{"formula": "SiC", "sg": "P6_3mc, hexagonal", "case": "wurtzite structure, in tension along [0001], other stresses relaxed", "xc": "r²SCAN", "Si-C bond length (most elongated bond of this type) under a tensile strain of 12.5% [Å]": 2.155, "Si-C bond length (most elongated bond of this type) under a tensile strain of 15% [Å]": 2.239, "Si-C bond length (most elongated bond of this type) under a tensile strain of 16.2% [Å]": 2.285, "Si-C bond length (most elongated bond of this type) under a tensile strain of 17.5% [Å]": 2.335}